Calculated properties

crystal & case & method & remark & standard deviation over sites beside voids of the formation energy (charge 0, as two hydroxyls) [eV] & standard deviation over sites beside voids of the formation energy (charge 0, as a whole molecule) [eV] \\
\hline
single H2O inserted into amorphous In-Ga-Zn oxide (4:2:3 cation ratio) as an intact molecule or an OH pair & Fermi level at the conduction band minimum, against water vapour & HSE06 (relaxed in HSE06) & a learned potential made the glass; not checked against measurements, and a related check on crystals missed; without dispersion & 0.33 & 0.20 \\